Q: What does hybrid DFT (HSE06) give for copper hopping between interstitial positions in monoclinic zirconium(IV) oxide [P2₁/c, no. 14] (path: the lowest for long-range travel, charge +2) (remark: a rival form or path lies close; the supercell may bias an open shell's anisotropy; not checked against measurements)?
A: The slope of migration energy vs. tensile biaxial strain in the (001) plane is -90 meV/% and the dE_m/dε (uniaxial stress ∥ [100], tensile ε > 0) is 33 meV/%.

Task: estimate the DFT (r2SCAN) result for an H atom (neighbours Zn at 1.73 Å (which has 4 O), Zn at 2.13 Å (5 O); nearest O at 2.12 and 2.66 Å) with the most spin in its sphere at interstitial H (charge 0; as H on metal; nearest metals Zn at 1.7 Å, Zn at 2.1 Å, Zn at 2.8 Å, Zn at 3.0 Å and Zn at 3.1 Å) in In-Zn-O in the amorphous phase (In:Zn at. ratio 1:3) (remark: a learned potential made the glass; the structure isn't a minimum in HSE06; this form is never the stable one in HSE06).
Answer: atomic s spin population ρ_s in the PAW sphere 0.227 electrons

Task: estimate the r²SCAN-D4//PBE0-D3(BJ) result for the gas-phase reaction Sc(MeCp)3 → Sc(MeCp)2 + MeCp (remark: not checked against measurements).
Answer: Δ_rH(298 K) 279.4 kJ mol⁻¹

Q: What does HISS + transition-state theory with r²SCAN prefactors give for oxygen vacancy in amorphous indium–gallium–zinc oxide (In:Ga:Zn atomic ratio 2:1:1) (mean of the samples) (remark: a learned potential made the glass; not checked against measurements)?
A: The log10 of the effective defect diffusivity in cm²/s at 100 °C, Fermi level at the conduction band minimum, including trapping at charge 0 is -21.2, the log10 of the effective defect diffusivity in cm²/s at 200 °C, Fermi level at the conduction band minimum, including trapping at charge 0 is -17.0, the log10 of the effective defect diffusivity in cm²/s at 300 °C, Fermi level at the conduction band minimum, including trapping at charge 0 is -14.3 and the log10 of the effective defect diffusivity in cm²/s at 400 °C, Fermi level at the conduction band minimum, including trapping at charge 0 is -12.4.

Q: What does LAK on r²SCAN geometries give for an O atom (bonded to 3 In; 3.38 Å from the defect) at interstitial H (charge -1; as H on metal; nearest metals In at 1.9 Å, In at 2.1 Å, In at 2.9 Å, In at 3.0 Å and Zn at 3.4 Å) in non-crystalline In–Ga–Zn oxide with [In]:[Ga]:[Zn] = 4:1:1 (remark: such values missed their lab check; a learned potential made the glass; usually not the lowest form at this charge)?
A: The ¹⁷O quadrupole coupling constant (C_Q) is 3.01 MHz.

Task: estimate the LC-ωPBE-D3(BJ)/SMD//B3LYP-D4 result for the aqueous cleavage of the Si-O bond of Si(OSi(OH)3)F2-OSi(OH)3 (a cluster model of SiO2) by water (3 additional explicit water molecules, pure water, associative mechanism) (remark: this method missed its lab check; the change with temperature is unreliable).
Answer: log10 of the Eyring rate constant per bond (s⁻¹) in pure water at 80 °C 5.8 and log10 of the Eyring rate constant per bond (s⁻¹) in pure water at 160 °C 5.4

Q: What does rev-vdW-DF2 give for H2 adsorbed on Ni/Si-terminated NiSi(010) (axes b < a < c)?
A: The d_min(H–Ni), adsorbate H to surface Ni is 1.72 Å and the H-H bond length of the adsorbed species is 0.82 Å.

Task: estimate the r²SCAN+rVV10 result for tricarbonyl(trimethylenemethane)ruthenium adsorbed on a full inhibitor layer of benzenethiol (bound by PhSH → C6H5S* + ½ H2; 2.8 per nm²) on pristine (100) surface of TiN (1.78 nm² periodic slab model) (remark: not checked against measurements; its electronic state is in doubt).
Answer: adsorption energy for molecular (undissociated) adsorption, negative if favourable -0.53 eV

Task: estimate the PBEsol (partly with r²SCAN force constants) + T-matrix and Boltzmann transport result for Feᵢ in α-gallium sesquioxide (charge state +2, 4 unpaired electrons, free-carrier scattering neglected, directionally averaged) (remark: the same calculation in r2SCAN missed its lab check on dopants that give free carriers; the defect's scattering is probably a little low; leaves out scattering by the defect's spin or reorientation).
Answer: defect concentration n_d that lowers κ_L by 10% at 300 K 2.8e+19 per cm³ and defect concentration n_d that lowers κ_L by 50% at 300 K 5e+20 per cm³

Q: What does harmonic transition-state theory on r²SCAN+rVV10//rev-vdW-DF2 give for the reaction AlH3(N(CH3)3)* → AlH2(N(CH3)3)* + H* on Al/Ni-terminated NiAl(110) precovered with 1.8 (Cp) per nm² (periodic surface cell of 1.64 square nanometres) (remark: the same calculation in rev-vdW-DF2 missed its lab check on clean surfaces' barriers; may be too fast, as any rise to the separated fragments isn't counted)?
A: The 200 °C forward rate constant, log10(k/s⁻¹) is 11.0, the 300 °C forward rate constant, log10(k/s⁻¹) is 11.4, the 400 °C forward rate constant, log10(k/s⁻¹) is 11.7 and the log10 of the reactive sticking coefficient at 300 °C, neglecting site blocking by the layer is 0.0.

Q: What does r²SCAN+rVV10 give for an inhibitor layer of C6H6 (bound by C6H6 → C6H6*) on clean Ru(0001) (1.57 nm² supercell, coverage of 0.6 molecules/nm²)?
A: The θ_vdW is 0.22, the maximum opening diameter is 8.2 Å and the average adsorbate height above the surface (to the top atom of each molecule) is 2.6 Å.

Q: What does transition-state theory on HSE06-D3(BJ)//r²SCAN+rVV10 give for RuO4 adsorbed on a full inhibitor layer of 1,3-dimethylimidazol-2-ylidene (bound by IMe + H* → C5H9N2*; 0.7 per nm²) on amorphous SiO2 with 4.1 OH per nm² (1.45 nm² cell, gas at 10 Pa) (remark: not checked against measurements; one patch of a glass that a learned potential made; the slab has a lower form; with estimated vibrations)?
A: The base-10 logarithm of the equilibrium fractional coverage of the intact adsorbate at 250 °C, without reactions is -6.3.

Task: estimate the LAK on r²SCAN geometries result for an O atom (bonded to 3 In and 1 Zn at 2.05 to 2.26 Å) in non-crystalline In–Ga–Zn oxide with [In]:[Ga]:[Zn] = 4:2:3 (quenched, defect-free, sample ID 1) (remark: such values missed their lab check; a learned potential made the glass).
Answer: ¹⁷O quadrupole coupling constant (C_Q) -2.23 MHz

Task: estimate the rev-vdW-DF2 result for HCOOH(ads) → HCOO(ads) + H(ads) on the Mo(110) surface.
Answer: O-H separation at the saddle point for the dissociating bond 1.27 Å, magnitude of the TS imaginary frequency with the slab atoms held fixed 1339 1/cm, net Bader charge on the adsorbate in the activated complex -1.17 e and ZPE correction to the forward barrier -0.19 eV

Q: What does B3LYP-D4/C-PCM give for the third intermediate in the aqueous cleavage of the Si-O bond of SiF3-OSiH3 (a cluster model of SiO2) by HCl (3 further explicit waters, etchant at 1 mol/L, its parts already together, associative path; at this point: adduct)?
A: The silicon–oxygen separation along the bond to the leaving group is 1.880 Å, the silicon–chlorine distance in the new bond is 2.214 Å and the angle between the newly formed bond and the leaving-group bond is 90 degrees.

Q: What does transition-state theory on r²SCAN+rVV10 give for one CO2 molecule in amorphous SiOCN with 11% H (modelled as Si40O40N18C10H14) (at one cell's bottleneck, in a ring of 8 Si, 1 C, 2 N and 5 O atoms, centred 2.17 Å from the nearest atom of the undisturbed glass, closest contact C to H 2.35 Å) (remark: not checked against measurements; the glass is a bond-switching model; may hold only below about 10^3 Pa; for the intact gas, which may also react with the glass; uncertain by an order of magnitude or more; a real film may be far more permeable)?
A: The log10 P at 25 °C for that cell (dilute-gas permeability P in mol/(m·s·Pa)) is -15.7.

Q: What does LDA on r²SCAN+rVV10 geometries give for the 180° polarization domain wall on the (010) plane of orthorhombic Hf₀.₇₅₀Ce₀.₂₅₀O₂ (space group No. 29, Pca2_1) (tetragonal pattern carried through the wall, polar layers unshifted, one random solid-solution snapshot, N = 216 sites) (remark: not checked against measurements; the walls aren't all flat)?
A: The domain wall energy per unit area is 60 mJ/m².

Q: What does transition-state theory with Eckart tunneling on CCSD(T)//ωB97X-D3(BJ) give for the gas-phase abstraction reaction of SiH₂Cl₂ with SiCl₃ to give SiH₂Cl and SiCl₄ (remark: this method's rates of abstraction were about tenfold off measurements)?
A: The log10 k_HPL at 100 °C (k in cm³/molecule/s) is -24.8, the log10 k_HPL at 200 °C (k in cm³/molecule/s) is -22.4, the log10 k_HPL at 300 °C (k in cm³/molecule/s) is -20.8 and the log10 k_HPL at 400 °C (k in cm³/molecule/s) is -19.7.

Q: What does r²SCAN+SOC give for IrGe [Pnma, no. 62] (geometry optimized at the r²SCAN level, axis convention b < a < c)?
A: The ρ₀λ product along a (constant mean free path approximation) is 18.6 ×10⁻¹⁶ Ω m², the product of bulk resistivity and electron mean free path for current along b, with constant mean free path is 8.17 ×10⁻¹⁶ Ω m², the ρ₀λ product along c (constant mean free path approximation) is 13.1 ×10⁻¹⁶ Ω m² and the ratio λ/⟨σ⟩ of mean free path to direction-averaged conductivity (constant λ) is 11.9 ×10⁻¹⁶ Ω m².

Task: estimate the r²SCAN+rVV10 on rev-vdW-DF2 geometries result for an ordered monolayer of the carboxylic acid C3H6O2 (R-COOH → RCOO* + ½ H2, R = ethyl) on clean Cu(100) (4.51 molecules/nm², 2 per cell) (remark: not checked against measurements).
Answer: SAM formation energy per molecule vs the unfunctionalized surface and gas-phase precursor (negative if exothermic) -1.31 eV and work function of the bare surface 4.65 eV

Task: estimate the r²SCAN-D4//ωB97X-D3(BJ) result for the gas-phase ion-pair dissociation e⁻ + Si(GeH₃)Cl₃ → Si(GeH₃)Cl₂⁺ + Cl⁻ + e⁻ (remark: not checked against measurements).
Answer: thermochemical onset at 0 K 8.27 eV

Q: What does PBEsol on r²SCAN geometries give for Al at an Ta site in a-Ta₃₉Al₁₄N₄₇ (site average) (remark: not checked against measurements; a learned potential made the glass)?
A: The E_f of the substitutional defect relative to bulk Al and bulk Ta is 0.95 eV.

Q: What does r²SCAN+rVV10 give for a free-standing (110) film of 8 cation layers cut from cubic (Fm-3m) HfO2 (bare) (remark: not checked against measurements; the film left that phase as it relaxed, and what it became depends on the search)?
A: The average Bader charge per cation in cation layer 1 from each surface, both sides averaged is 2.60 e, the average Bader charge per cation in cation layer 2 from each surface, both sides averaged is 2.63 e, the average Bader charge per cation in cation layer 3 from each surface, both sides averaged is 2.64 e and the average Bader charge per cation in cation layer 4 from each surface, both sides averaged is 2.66 e.

Task: estimate the B3LYP-D4/C-PCM with no outer waters result for [Cu(C₂H₇NO)₂]⁺(aq) (linear, singlet, ligand bound by 2 amine N, protonated at alcohol O ×2; ligand, in any protonation state: ethanolamine).
Answer: r(O–H) for the most positive H 0.969 Å, zero-point vibrational energy 530.6 kJ mol⁻¹ and Cu coordination number 2